compound	space group	case	theory	remark	result
alpha-Al2O3	R-3c	vacancy of O next to a vacancy of O, in its lowest form at each charge	HSE06 hybrid DFT	the supercell may bias an open shell's anisotropy; not checked against measurements	ε(+2/+1) − E$_{VBM}$ at ΔV/V = -1.5% (hydrostatic) 3.671 eV; ε(+2/+1) − E$_{VBM}$ at ΔV/V = +1.5% (hydrostatic) 3.823 eV; Fermi level above E$_{V}$ at which the stable charge state changes between +2 and +1, with -2% biaxial strain in the (001) plane 3.527 eV; Fermi level above E$_{V}$ at which the stable charge state changes between +2 and +1, with +2% biaxial strain in the (001) plane 3.772 eV; defect level E(+2/+1) − E$_{v}$ in the most stable orientation, uniaxially stressed along [100] to -1% strain 3.714 eV; defect level E(+2/+1) − E$_{v}$ in the most stable orientation, uniaxially stressed along [100] to +1% strain 3.766 eV
4H-silicon carbide	-	Ni at the Si position, most stable geometry for each charge state	HSE06 hybrid DFT	not checked against measurements	ε(-1/-2) − E$_{VBM}$ at ΔV/V = -1.5% (hydrostatic) 2.344 eV; ε(-1/-2) − E$_{VBM}$ at ΔV/V = +1.5% (hydrostatic) 2.264 eV; Fermi level above E$_{V}$ at which the stable charge state changes between -1 and -2, with -2% biaxial strain in the (001) plane 2.252 eV; Fermi level above E$_{V}$ at which the stable charge state changes between -1 and -2, with +2% biaxial strain in the (001) plane 2.168 eV; defect level E(-1/-2) − E$_{v}$ in the most stable orientation, uniaxially stressed along [100] to -1% strain 2.242 eV; defect level E(-1/-2) − E$_{v}$ in the most stable orientation, uniaxially stressed along [100] to +1% strain 2.259 eV
baddeleyite-type hafnium oxide	-	N at the O position, most stable geometry for each charge state	HSE06 hybrid DFT	the supercell may bias an open shell's anisotropy; not checked against measurements	ε(+4/+2) − E$_{VBM}$ at ΔV/V = -1.5% (hydrostatic) 1.238 eV; ε(+4/+2) − E$_{VBM}$ at ΔV/V = +1.5% (hydrostatic) 1.355 eV; Fermi level above E$_{V}$ at which the stable charge state changes between +4 and +2, with -2% biaxial strain in the (001) plane 1.360 eV; Fermi level above E$_{V}$ at which the stable charge state changes between +4 and +2, with +2% biaxial strain in the (001) plane 1.320 eV; CTL (+4/+2) referenced to the valence band edge at -1% strain, uniaxial loading along [100] 1.289 eV; CTL (+4/+2) referenced to the valence band edge at +1% strain, uniaxial loading along [100] 1.297 eV
silicon	-	pair made of substitutional C and F at an interstitial site, most stable geometry for each charge state	HSE06 hybrid DFT	-	ε(+1/-1) − E$_{VBM}$ at ΔV/V = -1.5% (hydrostatic) 0.833 eV; ε(+1/-1) − E$_{VBM}$ at ΔV/V = +1.5% (hydrostatic) 0.891 eV; charge transition level ε(+1/-1) relative to the VBM at -2% biaxial strain in the (001) plane, most favorable defect orientation 0.731 eV; charge transition level ε(+1/-1) relative to the VBM at +2% biaxial strain in the (001) plane, most favorable defect orientation 0.762 eV; defect level E(+1/-1) − E$_{v}$ in the most stable orientation, uniaxially stressed along [110] to -1% strain 0.797 eV; defect level E(+1/-1) − E$_{v}$ in the most stable orientation, uniaxially stressed along [110] to +1% strain 0.857 eV